Simulation summary

RhPtZn (#8) by r²SCAN => abs. cross section per particle volume (small sphere in water, 400–700 nm) 16 μm²/μm³, abs. cross section per particle volume (small sphere in water, 700–1350 nm) 3.2 μm²/μm³
Sc4MgCu (#123) by r²SCAN => ρλ along the worst axis 27.1 ×10⁻¹⁶ Ω m², current spin polarization -34 %
Ba4SrAu4 (#12) by r²SCAN => computed E_gap 0.00 eV
Sc4TeSe2 (#63) by r²SCAN => hyperbolic bandwidth 0.00 eV, mean ε2 over 800–2500 nm (interband only, no Drude term) 32